Task: estimate the DFT-r2SCAN result for a neutral missing chlorine atom (VCl) (5-fold site) in Cs₂InCl₅ (space group I4mm) (supercell of 32 atoms).
Answer: net spin magnetic moment per cell 0.998 Bohr magnetons and highest spin moment of any atom 0.318 Bohr magnetons

Q: What does r²SCAN+rVV10 give for a chromium atom occupying a bismuth lattice site (CrBi) (6-fold site) in laitakarite (Bi₄Se₃) (substitution level 1/16) (remark: doubtful: the moment doesn't fit the electron count, so bands are partly filled on this k-mesh)?
A: The net spin magnetic moment per cell is 3.438 Bohr magnetons and the highest spin moment of any atom is 3.437 Bohr magnetons.